Compound  Space group  Method  Remark  Formation energy [eV per atom]  experiment
TiTaAl2 intermetallic  P2/m, #10  OFR2  doubtful: it includes the strain energy of another functional's geometry  -0.14  -
Ba4P2O  Cmce, #64  r2SCAN meta-GGA  -  -1.69  -
Tl2BaCd2O4 (thallium barium cadmium oxide)  C2/m, #12  MACE-MPA-0+D3(BJ) (machine-learned potential)  -  -1.29  -
Ag2MgSiO4  I-42m  DFT (PBEsol)  -  -1.73  -
CdZn4SSe4  Imm2, #44  PET-OMAD-S (machine-learned potential)  -  -0.67  -
B4As3P  P-43m, #215  PET-OMat-S (machine-learned potential)  -  -0.10  -
TaMoAu2 intermetallic  Cmmm, #65  HSE06 hybrid DFT  doubtful: it includes the strain energy of another functional's geometry  0.16  -
CsAsO3  Pmmn  DFT (PBEsol)  -  -1.35  -
AgAlGeSe4  I-4  HSE06 hybrid DFT  -  -0.58  -
KCaScF6 (potassium calcium scandium fluoride)  P-6, #174  HSE06 hybrid DFT  -  -3.78  -
Mg2InN (magnesium indium nitride)  R-3m, #166  r2SCAN+SOC  -  -0.57  -
Ag2In2Zr2Te5Se  Pm, #6  r2SCAN meta-GGA  -  -0.67  -
Cd3SSe2  P3m1, #156  DFT-LDA  -  -0.57  -
MgRhCuGa  F-43m  HSE06 hybrid DFT  -  -0.49  -
ZrRhCuSn  F-43m  r2SCAN meta-GGA  -  -0.57  -
Mg2SnZn2O5 (magnesium tin zinc oxide)  R3m, #160  BEEF-vdW  -  -1.84  -
Ga6AlN7 (gallium aluminum nitride)  R3m, #160  r2SCAN+D4  doubtful: it includes the strain energy of another functional's geometry  -0.85  -
La2H2Te2SeS  Pm, #6  WC  -  -1.04  -
Ba2Te2SeS  P1  mBEEF  -  -1.50  -
CdSc2Ag intermetallic  P4/mmm, #123  RPA@r2SCAN  -  -0.28  -
InGaSe2 (indium gallium selenide)  R3m, #160  PET-OMAD-S (machine-learned potential)  -  -0.37  -
Lu3BiO3 (lutetium bismuth oxide)  C2/m, #12  r2SCAN+D3(BJ)-ATM  -  -3.01  -
NaYSSe  R3m, #160  r2SCAN meta-GGA  -  -2.08  -
Y3ZnIn2Al3 intermetallic  P-62m, #189  SevenNet-l3i5 (machine-learned potential)  -  -0.47  -
Li2BaTe2 (lithium barium telluride)  P-3m1, #164  DFT (PBEsol)  -  -1.31  -
SrCu2O2 (strontium copper oxide)  I4_1/amd, #141  DFT (PBEsol)  -  -1.42  -
SiO2  C222_1, #20  HSE06 hybrid DFT  doubtful: it includes the strain energy of another functional's geometry  -2.93  SiO2 (cristobalite): formation enthalpy -909.5 kJ/mol, or -3.142 eV/atom (298 K)
Ta3VNb2Ru2 intermetallic  Fmmm, #69  HSE06 hybrid DFT  -  -0.34  -
Sr4AsP11  P1, #1  HSE06 hybrid DFT  -  -0.69  -
WMoRh6  P-6m2  r2SCAN meta-GGA  -  -0.27  -
Sc3O4Br  P4/mmm, #123  MACE-MPA-0 (machine-learned potential)  -  -3.23  -
Bi2P2Te4I3Br  Cm, #8  HSE06+D3(BJ)  -  -0.30  -